| Compound | Symmetry | Functional | Remark | Hole mass (harmonic mean over directions) [m_e] |
|---|---|---|---|---|
| LiNiF4 | Cmmm | r2SCAN | doubtful | 3.374 |
| P2Se5 | Fdd2 | r2SCAN | - | 0.951 |